r²SCAN gives Mn2Pd9I (space group P-4m2) a rigidity modulus of 33 GPa and a Young's modulus (Y) of 84 GPa.
r²SCAN predicts that KMgBi (space group P4/nmm) has a rigidity modulus of 14 GPa and a Young's modulus (Y) of 36 GPa.
r²SCAN gives NaTaTe2 (space group P6_3/mmc) a rigidity modulus of 32 GPa and a Young's modulus (Y) of 80 GPa.
r²SCAN gives Zn2Sn5Te8 (space group R-3m) a rigidity modulus of 10 GPa and a Young's modulus (Y) of 28 GPa.
LDA gives La2SbTe (space group R-3m) a rigidity modulus of 32 GPa and a Young's modulus (Y) of 83 GPa.
r²SCAN predicts that ordered Ga0.5Al0.5Te (space group R3m) has a rigidity modulus of 12 GPa and a Young's modulus (Y) of 29 GPa.
r2SCAN+rVV10 predicts that MnVW4Se12 (space group P-6) has a rigidity modulus of 32 GPa and a Young's modulus (Y) of 78 GPa.
PBEsol predicts that LaPtGe (space group I4_1md) has a rigidity modulus of 31 GPa and a Young's modulus (Y) of 86 GPa.